r²SCAN+rVV10 run on MFM capacitor at V = 0 (film: Pca21 Hf0.5Zr0.5O2 (001), both electrodes: TiN (111) with Ti termination), 8 cation planes thick, ordered alloy, rock-salt TiN strained to fit the film, abrupt single-domain model, polarization counted from cubic fluorite, with Al in place of the metal of the electrode's first plane at its top interface, polarized away from the top interface, at the interface that the polarization points away from (remark: not checked against measurements; the film became distorted at an interface) finished: N_contacts/A for O(film)–Al(electrode) = 17.7 per nm², d_min(O_film–Al_electrode) = 1.82 Å, average O(film)–Al(electrode) contact distance = 1.96 Å, N_contacts/A for Zr(film)–Al(electrode) = 10.1 per nm², d_min(Zr_film–Al_electrode) = 2.89 Å, average Zr(film)–Al(electrode) contact distance = 3.18 Å